gaseous RuOI⁻ (quintet, anion of: iodooxoruthenium) was studied in ωB97M-V//ωB97X-D3(BJ) (remark: the singlet is spin-contaminated, so the true gap may differ much), where its ΔE(quintet → singlet) excluding zero-point energy equals 0.44 eV. Within LDA, wurtzite-structure ZnS with 16.7% of its cation sites occupied by Ca (stress-free, one quasi-random Zn40Ca8S48 cell, single domain) (remark: not checked against measurements; uncertain, as one strain is very soft; functionals disagree widely) is found to have a piezoelectric tensor component d33 of 21.8 pm/V. Within PBEsol, the step along [010] on the (100) surface of cubic Cu in Fm-3m, No. 225 (unreconstructed, one layer high, from the vicinal (401) surface with terraces 7.1 Å wide) (remark: such dipoles came out smaller than the few measured ones) is found to have an electric dipole moment of one repeat length of step (positive for work function change ΔΦ < 0) of 0.106 D. Within r²SCAN-D4//ωB97X-D3(BJ), the gas-phase ion-pair formation e⁻ + Ru(EtCp)Et(CO) → RuEt(CO)⁺ (rearranged) + EtCp⁻ + e⁻ (remark: not checked against measurements; a ground state's spin is unsure) is found to have a 0 K thermochemical limit for the reaction of 9.33 eV. Within ωB97M-V/SMD//B3LYP-D4 with 12 explicit outer waters, the acid dissociation [Cu(C2HO4)(H2O)2] ⇌ [Cu(C2O4)(H2O)]⁻ + H2O + H⁺ in aqueous solution (ligand, in any protonation state: oxalate) (remark: this method missed its lab check; the method's mean absolute error on like measurements is 1.6 log units) is found to have a pKa value at 25 °C of 2.5 and a standard reaction free energy ΔG° at 25 °C of 14.1 kJ mol⁻¹. Within harmonic transition-state theory on r²SCAN+rVV10//rev-vdW-DF2, SiH3_ads → SiH2_ads + H_ads on silicon-terminated NiSi2(111) (remark: the same calculation in rev-vdW-DF2 missed its lab check on barriers) is found to have a log10 of the rate constant of the forward reaction in s⁻¹ at 200 °C of 3.8, a log10 of the rate constant of the forward reaction in s⁻¹ at 300 °C of 5.2, a log10 of the rate constant of the forward reaction in s⁻¹ at 400 °C of 6.3 and a 300 °C reverse rate constant per site at unit coverages, log10(k/s⁻¹) of 5.6. Si–O scission by H3PO4(aq) in the Si(OH)3-OAs(OH)2 cluster representing As-doped oxide (3 further explicit waters, etchant at 1 mol/L, associative path) was studied in PBE0-D3(BJ)/SMD//B3LYP-D4 (remark: this method missed its lab check), where its Gibbs free energy of association of the separated reactants into the reactant complex at 25 °C equals 3.7 kJ mol⁻¹, its Gibbs energy of activation Δ‡G for TS1 measured from the isolated reactants (formation of the Si-O bond, 25 °C) equals 58.1 kJ mol⁻¹, its Gibbs free energy at 25 °C of adduct intermediate Int1 referenced to the infinitely separated reactants equals 48.6 kJ mol⁻¹, its G(INT2, adduct) − G(separated reactants) at 25 °C equals 53.8 kJ mol⁻¹, its ΔG‡ for Si-O bond cleavage via TS3 measured from the separated reactants at 25 °C equals 61.2 kJ mol⁻¹ and its ΔG(separated reactants → product complex) at 25 °C equals 1.6 kJ mol⁻¹. Within r2SCAN, an O atom (neighbours Zn at 1.90 Å (which has 3 O), In at 2.18 Å (5 O), In at 2.20 Å (5 O), In at 2.39 Å (6 O); 2.73 Å from the defect) at interstitial H (charge 0; as H on metal; nearest metals Zn at 1.7 Å, Zn at 1.8 Å, Ga at 2.9 Å, In at 3.0 Å and Zn at 3.1 Å) in In-Ga-Zn oxide (amorphous, 5:1:6 metal atomic ratio) (remark: a learned potential made the glass; the structure isn't a minimum in HSE06; this form is never the stable one in HSE06) is found to have a local s spin magnetization inside the PAW sphere of 0.001 electrons and a p-projected spin density integrated over the atomic PAW sphere of 0.071 electrons.